First-principles data

At the DFT-HSE06 level, Zn3PrBi2 in P-3m1 ((0001)-plane biaxial strain: +2.4%) shows a net magnetic moment μ of 0.35 μB per atom.
According to DFT-r2SCAN, TaMnPt6 in P4/mmm has a net magnetic moment μ of 0.62 μB per atom.
According to DFT-PBEsol, Ca2Fe2Cu in Immm (remark: not the ground state) has a net magnetic moment μ of 0.85 μB per atom.
According to DFT-PBEsol, Cr2TiZr2N5 in R3m has a net magnetic moment μ of 0.39 μB per atom.
According to DFT (LDA), PtCo3 in Pm-3m has a net magnetic moment μ of 1.27 μB per atom.
According to rMS-RPBEl, PdNi2 in P-3m1 has a net magnetic moment μ of 0.61 μB per atom.
According to HSE12s, Mo2ZrVSe8 in Pmm2 has a net magnetic moment μ of 0.11 μB per atom.
According to DFT (LDA), Fe3Zn in I4/mmm has a net magnetic moment μ of 1.67 μB per atom.
At the DFT-r2SCAN level, MnAl2Ga in P63/mmc (moments aligned in the same direction) shows a net magnetic moment μ of 0.43 μB per atom.
According to AM05, Mo3Co3Ni2 in Pmm2 has a net magnetic moment μ of 0.46 μB per atom.
According to DFT-HSE06, LaCoPtSi2 in P4/nmm (on the lattice of LaIrPtSi2) has a net magnetic moment μ of 0.16 μB per atom.
At the MGGAC level, ScWNi in Imma shows a net magnetic moment μ of 0.25 μB per atom.
At the DFT-HSE06 level, KLiMnO2 in C2/m (spins ferromagnetic) shows a net magnetic moment μ of 1.00 μB per atom.
At the r2SCAN50 level, MgNiSn2O6 in R3 ((10-10)-layered antiferromagnetic order) shows a net magnetic moment μ of 0.00 μB per atom.
According to LAK, CrPtAl in P63/mmc (remark: not the ground state) has a net magnetic moment μ of 1.17 μB per atom.
According to DFT-PBEsol, Ti2FeCoSb2 in R3m has a net magnetic moment μ of 0.15 μB per atom.
According to DFT-PBEsol, CoPtCu6 in P-6m2 (lattice parameters set to CoPtNi6 values) has a net magnetic moment μ of 0.17 μB per atom.
At the vdW-DF2 level, TiTa2VS8 in P2/m (lattice parameters set to HfTa2VS8 values) shows a net magnetic moment μ of 0.15 μB per atom.
At the OFR2 level, Fe3CoSi4 in R3 (+1.2% biaxial strain in the (0001) plane) shows a net magnetic moment μ of 0.36 μB per atom.
According to MGGAC, RuCo3Ge3Si in R3 has a net magnetic moment μ of 0.38 μB per atom.
At the DFT-HSE06 level, Ba3CaTi4O10 in I4/mmm shows a net magnetic moment μ of 0.02 μB per atom.
According to DFT-r2SCAN, Mn2CoSi3 in Cmmm (uniaxially strained by +3% along [100]) has a net magnetic moment μ of 0.00 μB per atom.
According to DFT-PBEsol, IrCo2PdGa4 in C2 has a net magnetic moment μ of 0.15 μB per atom.
According to DFT-r2SCAN, B2 MnPd in Pm-3m ((001)-plane biaxial strain: +1.2%) (remark: not the ground state) has a net magnetic moment μ of 2.27 μB per atom.